Simulation summary

Co₅NiTe₈ in No. 216 was studied in r²SCAN, where its theoretical density equals 7.840 g/cm^3, its average nearest-neighbor distance ⟨dNN⟩ equals 2.456 Å, its cell length a equals 10.52 Å and its mean Te-site bond distance (CN = 4) equals 2.517 Å.
Within MACE-MPA-0 (machine-learned potential), MgZnHfO₄ in No. 74 is found to have a cell volume per atom of 11.9 Å³ per atom.
Within r²SCAN, TaCrW₂C₃ in No. 160 is found to have a formation energy of -0.08 eV per atom.
Within PBEsol, Ni₄Rh₅Cu in No. 123 is found to have a D(E) averaged from about 0.2 eV below to about 0.2 eV above EF of 1.548 states/eV per atom, an arithmetic mean of the Voigt and Reuss shear moduli of 110.0 GPa, a Hill-averaged Young's modulus of 288.2 GPa, a C11 of 406.8 GPa, a C12 of 154.3 GPa and a C13 of 212.8 GPa.
Hg₆S₅Se in No. 21 was studied in Stillinger-Weber (force field), where its arithmetic mean of the Voigt and Reuss shear moduli equals 23.17 GPa, its Hill-averaged Young's modulus equals 62.17 GPa, its νH equals 0.341, its vL (polycrystal) equals 3.513 km/s, its vt (polycrystal) equals 1.724 km/s and its Debye temperature ΘD from the average sound velocity equals 195.6 K.
MnIr₃Al₂ in No. 123 was studied in r²SCAN (remark: not the ground state), where its computed bandgap equals 0.00 eV.
In₂Al₃AsBi₄ in No. 160 (in the unit cell of In₂Al₃AsSb₄) was studied in PBEsol, where its arithmetic mean of the Voigt and Reuss shear moduli equals 19.58 GPa, its Hill-averaged Young's modulus equals 52.97 GPa, its C11 equals 90.32 GPa, its C12 equals 48.36 GPa, its C13 equals 41.12 GPa and its C33 equals 97.30 GPa.
Within LDA, RhCo₂Ni in No. 25 (+0.75% equibiaxial strain in (001)) is found to have a magnetic moment per atom of 1.11 μB per atom.
Within PBEsol, SbAlO₃ in No. 8 (in the unit cell of SbGaO₃) is found to have a median ħω of optical transitions of 6.497 eV.
Within r²SCAN, Pb₄Sn₂Se₅Te in No. 156 (under an applied pressure of 2 GPa) is found to have a cell volume per atom of 28.5 Å³ per atom.
C₇H₈N₄Te in No. 4 (under an applied pressure of 3 GPa) was studied in r²SCAN+D3(BJ) (remark: doubtful: the cell isn't fully relaxed), where its electron band mass equals 2.77 m0.
Experiment gives unstrained MnCo2Ge (Fm-3m) an ordered moment of 3.61 μB (for Mn, spin moment, neutron scattering). MnCo2Ge in Fm-3m (-3% biaxial strain in the (001) plane) was studied in r²SCAN, where its D(E) averaged from about 0.2 eV below to about 0.2 eV above EF equals 0.308 states/eV per atom, its average electron speed at the Fermi level equals 5.411 10⁵ m/s, its spin polarisation near the Fermi level equals 82.79 %, its largest atomic spin magnetic moment equals 3.203 μ_B, its M_orb for the most magnetic atomic species equals 0.013 μ_B and its strain energy equals 18.80 meV atom⁻¹.
Within r²SCAN+D3(BJ), C₂₈H₃₂CdO₉ in No. 5 (under an applied pressure of 3 GPa) (remark: doubtful) is found to have a hole effective mass mh* harmonically averaged over directions of 5.290 m0.
C₈H₁₀N₁₄O₄ in No. 2 (+2% equibiaxial strain in (001)) was studied in HSE06+D3, where its cell length a equals 5.479 Å, its unit-cell parameter b equals 6.994 Å, its cell length c equals 10.31 Å, its theoretical density equals 1.655 g/cm^3, its average nearest-neighbor distance ⟨dNN⟩ equals 1.176 Å and its shortest bond length from H to its first coordination sphere equals 1.015 Å.
CuIn₂Bi in No. 160 (-1.2% equibiaxial strain in (0001)) was studied in HSE06, where its computed bandgap equals 0.00 eV.
As measured, Fe (Im-3m) has a saturation moment per atom of 2.22 μB (bulk). Within LDA, bcc Fe in Im-3m is found to have a magnetic moment per atom of 2.10 μB per atom.
Zr₃SnSi in No. 65 was studied in LDA, where its D(E) averaged from about 0.2 eV below to about 0.2 eV above EF equals 0.792 states/eV per atom.
BaSr₂CaS₄ in No. 65 was studied in HSE06, where its computed bandgap equals 3.24 eV.
Pb₅Se₄Te in No. 156 was studied in r²SCAN (remark: doubtful: it includes the strain energy of another functional's geometry), where its formation energy equals -0.50 eV per atom.
TaMnPtRh in No. 119 was studied in PBEsol, where its formation energy equals -0.51 eV per atom.
Within r²SCAN, ZrNi₂As₂ in No. 139 is found to have a theoretical density of 7.942 g/cm^3, an average nearest-neighbor distance ⟨dNN⟩ of 2.444 Å, a cell length a of 3.698 Å, a cell length c of 10.96 Å and a mean As-site bond distance (CN = 5) of 2.392 Å.
Within r²SCANh, C₃₄H₄₂N₆NiS₄ in No. 2 (under an applied pressure of 1 GPa) is found to have a computed bandgap of 1.14 eV.
Within PBEsol, TiPdGe in No. 189 (+2% strain along the [1-100] axis, no transverse cell relaxation) is found to have a computed bandgap of 0.00 eV.
Within r²SCAN, AgZn₂InSe₄ in No. 6 is found to have a bulk elastic modulus of 56 GPa.